DFT results

[r2SCAN] rhombohedral Mo2TaTi2 (space group R-3m, #166), (11-20) face: H adsorption energy (r2SCAN) = -1.12 eV, OH adsorption energy using the regularized-restored SCAN (r²SCAN) functional = -2.478 eV, r2SCAN adsorption energy of H relative to that of OH = 1.36 eV
[r2SCAN] PrYMg4 (space group F-43m), (111) surface: H adsorption energy (r2SCAN) = -0.68 eV
[r2SCAN] Nb10C7 (space group C2/m), (151) surface: H adsorption energy (r2SCAN) = -1.19 eV
[r2SCAN] orthorhombic Cu5Si2 (space group Cmcm, #63), (191) face: H adsorption energy (r2SCAN) = -0.36 eV